compound	space group	functional	result
ordered Sn0.0625Ge0.0625Si0.875	Cm, No. 8	GFN1-xTB (tight binding)	Voigt–Reuss–Hill shear modulus 41.04 GPa; E_Hill 105.3 GPa; maximum zone-centre phonon frequency ω_max of the modelled cell 450.7 1/cm; excess enthalpy over a mechanical mixture of Pm GeSi7 and Pm SnSi7 -12.56 meV atom⁻¹; ν_H 0.283; empirically predicted hardness H_V 6.197 GPa
Ge2MoNbSi2	Pm, No. 6	PET-MAD-S 1.6 (machine-learned potential)	Voigt–Reuss–Hill shear modulus 125.3 GPa; E_Hill 298.7 GPa; ν_H 0.192